First-principles data

Formula & Symmetry & Case & Method & Result \\
\hline
VTiSi & F-43m & - & PBEsol & lowest optical phonon frequency at Γ (imaginary shown as negative) 176.3 1/cm \\
PbSbAsO$_{6}$ & No. 149 & - & PBE & lowest optical phonon frequency at Γ (imaginary shown as negative) 74.65 1/cm; mean high-frequency relative permittivity 4.524; direction-averaged n(0) 2.127; Δn (n$_{e}$ − n$_{o}$) -0.039 \\
B$_{2}$NP & No. 187 & - & PBE+D3(BJ) & heat of formation 0.16 eV per atom \\
MgPtO$_{2}$ & No. 166 & - & PBEsol & density ρ 9.338 g/cm^3; mean NN distance 1.946 Å; unit cell dimension a 2.911 Å; unit cell dimension c 18.28 Å; ⟨d⟩ from the Mg site to its 6 NNs 2.023 Å \\
GaInSe$_{2}$ & No. 156 & - & HSE06@PBE & calculated E$_{g}$ (direct) 1.149 eV \\
GaAl4As5 & R3m & +3.6% biaxial strain in the (0001) plane & PBE & unit cell dimension a 4.204 Å; unit cell dimension c 48.84 Å; density ρ 3.681 g/cm^3; mean NN distance 2.487 Å; d$_{min}$(As–first shell) 2.481 Å; longest As bond length in the first coordination shell 2.552 Å \\
SiGe & No. 25 & - & Tersoff (force field) & Hill-averaged shear modulus G$_{H}$ 56.30 GPa; Hill-averaged Young's modulus 138.7 GPa \\
AlGaPSb & No. 156 & - & PBEsol & unit cell dimension a 4.088 Å; unit cell dimension c 6.779 Å; density ρ 4.222 g/cm^3; mean NN distance 2.450 Å \\